DFT results

Compound; Symmetry; Case; Method; Remark; Result
beta-O4SiSr2; -; -; Boltzmann equation in r2SCAN; -; "off-diagonal share of the lattice thermal conductivity at room temperature from r2SCAN Boltzmann transport 23.59 %; κph anisotropy (most conductive over least conductive direction) at room temperature in r2SCAN 1.57; smallest principal value of the lattice thermal conductivity tensor at room temperature calculated with the r²SCAN functional 1.50 W m-1 K-1; mode-averaged phonon linewidth normalized by frequency at room temperature with the r2SCAN meta-GGA 3.3 %; r2SCAN BTE lattice thermal conductivity at room temperature, averaged over x, y and z 1.83 W m-1 K-1"
CuGaSTe; I212121; temperature: 600, bands: hse06, carriers: holes, doping: 19; strained cells' levels (r2SCAN, without spin-orbit coupling); -; deformation potential E_def of the valence band 2.2 eV
Cs2Se4Si(1 1 -1) surface; C2/m; -; r2SCAN+rVV10; -; surface formation energy 0.21 J/m2
Dy2S4Zn; Pnma; -; r2SCAN+rVV10; -; "G-modulus 30 GPa; elastic modulus 79 GPa"
BaMg2Sn2; P4/nmm; -; r2SCAN meta-GGA; -; "G-modulus 28 GPa; elastic modulus 69 GPa"
CGa2Mn6; P4/mmm; -; r2SCAN meta-GGA; -; V/N 13.3 Å³/atom
Mg2HgTe3; Imm2; temperature: 600, bands: hse06, carriers: electrons, doping: 19; AMSET without the carriers' screening of phonons (r2SCAN's bands fitted to HSE06's, with spin-orbit coupling); -; "n-type Seebeck coefficient S (10¹⁹ cm⁻³, 600 K, AMSET) -171 μV/K; n-type PF_max at 600 K calculated with AMSET 3.1 μW/(cm K²); AMSET-calculated best-axis power factor (PF) at 600 K, maximized over electron concentration 4.2 μW/(cm K²); AMSET peak σS² along the most favourable axis divided by σS² along the least favourable axis at equal n-type doping and 600 K 1.9; maximum n-type thermoelectric figure of merit at 600 K for an assumed κL 0.16"
Sc2HfN3; Immm; -; DFT (PBEsol); -; K0 237 GPa
As3Ba5O; I4/mcm; -; r2SCAN meta-GGA; -; K0 32 GPa
Ti3ON; Imm2; spin-orbit: if heavy; r2SCAN meta-GGA; -; "r2SCAN logarithmically averaged phonon energy ħω_log, with the spin-orbit coupling correction if any 23.4 meV; clean-limit London penetration depth (r2SCAN, with any spin-orbit correction) 69 nm; coherence length ξ of the defect-free superconductor from r2SCAN, with any correction for spin-orbit interaction 41 nm; relative spread of the superconducting gap over the Fermi surface (r2SCAN, with any SOC correction) 54 %; electron–phonon coupling constant times mean square phonon energy (r2SCAN, including any spin–orbit correction) 749 meV²"
B3FeMn; Cmcm; -; r2SCAN meta-GGA; -; magnetic moment per atom 0.00 μB per atom
BeCuGaSe3; Cc; -; r2SCAN meta-GGA; -; "mass density 5.21 g/cm^3; signed distance to the hull of all other phases (positive above) 26 meV/atom; E_coh 3.69 eV per atom"
Ba3O12Ta4; Im-3m; wavelength: 633, thickness: 10; DFT (PBEsol); -; "reflectance contrast between polarisations at 633 nm 0 points; color coordinate difference a* − b* 17.5"
La3NiAu3; Imm2; -; r2SCAN+rVV10; -; "mass density 10.13 g/cm^3; signed distance to the hull of all other phases (positive above) 38 meV/atom; E_coh 4.84 eV per atom; electronic density of states at the Fermi level N(EF) 0.69 per eV per atom"
Al6Ge4La2Pt; R-3m; -; r2SCAN, from the optical spectrum; -; free-carrier plasma energy 3.57 eV
Pr5GeSi2; I4/mcm; -; r2SCAN meta-GGA; 4f levels left out; calculated band gap Eg 0.00 eV